Calculations on titanium tin oxide (Ti6Sn2O) (No. 139) with r2SCAN meta-GGA yield a formation energy of -0.9 eV per atom.

With r2SCAN+rVV10, we obtain for rubidium thallium erbium bromide (RbTl2ErBr6) (No. 146) a formation energy of -1.6 eV per atom.

Calculations on the Ca-Y-Au compound CaY5Au6 (No. 65) with r2SCAN meta-GGA yield a formation energy of -0.9 eV per atom.

Calculations on thulium nickel oxide (TmNiO3) (No. 14) with r2SCAN+U yield a formation energy of -2.6 eV per atom.

Experimentally, Y2O3 (C-type, Ia-3) has a formation enthalpy of -1905 kJ/mol. With r2SCAN meta-GGA, we obtain for yttrium oxide (Y2O3) (No. 11) a formation energy of -3.8 eV per atom.

Calculations on KPbDyBr6 (P-31c) with r2SCAN+rVV10 yield a formation energy of -1.7 eV per atom.

Calculations on thallium rhodium tin sulfide (Tl2Rh2SnS6) (No. 162) with r2SCAN meta-GGA yield a formation energy of -0.6 eV per atom.

With r2SCAN+rVV10, we obtain for yttrium zinc antimonide (YZn3Sb3) (No. 194) a formation energy of -0.4 eV per atom.

With r2SCAN+U, we obtain for K11Mn4O16 (I-42m) a formation energy of -1.8 eV per atom.

With r2SCAN meta-GGA, we obtain for the Mg-Zr-Cu compound Mg3ZrCu8 (No. 156) a formation energy of -0.1 eV per atom.

Calculations on Pd5PtZn4 (P4/mmm) with r2SCAN meta-GGA yield a formation energy of -0.5 eV per atom.

With r2SCAN meta-GGA, we obtain for Ra2LaPaO6 (Fm-3m) a formation energy of -3.5 eV per atom.